Simulation summary

formula & space group & theory & formation energy from the elements [eV per atom] \\
\hline
Cs6Br2Cl3F & C2/m & r²SCAN+rVV10 & -2.3 \\
Ce$_2$FePt$_3$Si$_4$ & No. 115 & r²SCAN & -1.0 \\